Computed values

| Compound | System | Method | Remark | Distance between the attacked La and the leaving O [Å] | Distance from the molecule-derived attacking H to the attacked La site [Å] | d(H_attacking–H_transferred) [Å] | Distance between the leaving O and the transferred H [Å] |
|---|---|---|---|---|---|---|---|
| amorphous La2O3 | reaction La-O + H2 → La-H + H-O of one molecule with one La-O bond, at one 2.86 Å bond picked as typical, with the attacked La bonded to 8 O, and the leaving O to 4 La at angles of 92°, 93° and 159° to the bond, in the product | r²SCAN+rVV10 | a learned potential made the glass; other bonds change too; the molecule falls apart with no barrier | 3.53 | 2.38 | 1.40 | 0.99 |